{"compound": "gaseous GaBr3(OMe2)⁺", "system": "doublet, cation of: tribromo(dimethyl ether)gallium", "method": "ωB97X-D3(BJ)", "maximum Hirshfeld net spin (α − β) at any one bromine centre": 0.50, "Hirshfeld spin population on the dimethyl ether ligand": 0.00}
{"compound": "gaseous GaBr3(thf)⁺", "system": "doublet, cation of: tribromo(tetrahydrofuran)gallium", "method": "ωB97X-D3(BJ)", "maximum Hirshfeld net spin (α − β) at any one bromine centre": 0.49, "Hirshfeld spin population on the tetrahydrofuran ligand": 0.00}
{"compound": "gaseous GaBr3(py)⁺", "system": "doublet, cation of: tribromo(pyridine)gallium", "method": "ωB97X-D3(BJ)", "maximum Hirshfeld net spin (α − β) at any one bromine centre": 0.50, "Hirshfeld spin population on the pyridine ligand": 0.00}
{"compound": "gaseous AlBr3(CO)⁻", "system": "doublet, anion of: tribromo(carbonyl)aluminium", "method": "ωB97X-D3(BJ)", "maximum Hirshfeld net spin (α − β) at any one bromine centre": 0.04, "Hirshfeld N_α − N_β for the carbonyl ligand": 0.80}
{"compound": "gaseous GaBr3(SMe2)⁺", "system": "doublet, cation of: tribromo(dimethyl sulfide)gallium", "method": "ωB97X-D3(BJ)", "maximum Hirshfeld net spin (α − β) at any one bromine centre": 0.49, "Hirshfeld spin population on the dimethyl sulfide ligand": 0.00}
{"compound": "gaseous LaBr2(NH2)⁺", "system": "doublet, cation of: amidodibromolanthanum", "method": "ωB97X-D3(BJ)", "maximum Hirshfeld net spin (α − β) at any one bromine centre": 0.18, "Hirshfeld spin population ρ_s(amido)": 0.82}